First-principles data

r2SCAN meta-GGA run on amorphous Ga-Zn-O with Ga:Zn = 5:1, Zn atom (bonded to 3 O and 2 H; to 4 O without the defect; 1.79 Å from the defect) at an O vacancy holding two H (charge 0; as two H on metals; the missing O was bonded to 2 Ga and 2 Zn; nearest metals Zn at 1.8 Å, Ga at 2.0 Å, Ga at 2.1 Å, Zn at 2.3 Å and Ga at 3.3 Å) (remark: not checked against measurements; a learned potential made the glass; with the core hole its sign may differ) finished: initial-state chemical shift of the Zn 1s binding energy from its mean in the defect-free film = 0.20 eV, change in the atom's initial-state Zn 1s binding energy on introducing the defect = 0.51 eV
LAK on r2SCAN geometries run on amorphous In-Zn-O with In:Zn = 2:1, In atom (neighbours O at 2.13, 2.13, 2.17, 2.21, 2.23 and 2.45 Å; nearest metal In at 3.13 Å; 2.57 Å from the defect) at interstitial H (charge 0; as H on metal; nearest metals Zn at 1.8 Å, Zn at 1.9 Å, Zn at 2.4 Å, In at 2.6 Å and In at 2.9 Å) (remark: a learned potential made the glass; the structure isn't a minimum in HSE06; this form is never the stable one in HSE06) finished: N_s↑ − N_s↓ in the atom's PAW sphere = -0.002 electrons, p-orbital spin population in the atom's PAW sphere = -0.001 electrons, local d spin magnetization in the PAW sphere = 0.001 electrons